Simulation summary

We ran r2SCAN+D3(BJ) on a 2D slab of NbAsSe5 (P2_1/m) (N = 2 layers) and found that its cleavage energy Ecl is 0.47 J/m^2.
When the (100) face of Nb-In compound Nb5In2 (C2/m) (5.0 Å thin film) is calculated with HSE06 hybrid DFT, the calculated energy band gap is 0.00 eV.